[GGA-PBE] monoclinic MgZnSn2O6 in Cm, lattice fixed to that of ZnCdSn2O6: average nearest-neighbor distance = 2.041 Å, average nearest-neighbor distance at the 4-coordinate Mg site = 2.028 Å
[GGA-PBE] La2RuInO6 in I4/m (remark: doubtful: it includes the strain energy of another functional's geometry): E_f = -2.18 eV atom⁻¹
[SCAN] 4H-germanium carbide in P6_3mc, (0001) biaxial strain, ε∥ = +2%, ε⊥ = 0: theoretical minimum direct energy gap = 2.846 eV
[MACE-MPA-0 (machine-learned potential)] trigonal Sr4AlGa3Si4H4 in P3m1: volume = 18.8 Å^3/atom